Computed values

We ran PBEsol on HSE06 geometries on Mg on Zn's site next to interstitial O in InGaZnO4 [P2/m] (Ga and Zn ordered in rows, charge +1, spin 1/2, about Cs symmetry) and found that its integrated spin density summed over all Ga sites is 0.00 electrons, its integrated spin density summed over all In sites is 0.00 electrons, its integrated spin density summed over all Mg sites is 0.00 electrons, its integrated spin density summed over all O sites is 1.00 electrons and its integrated spin density summed over all Zn sites is 0.01 electrons.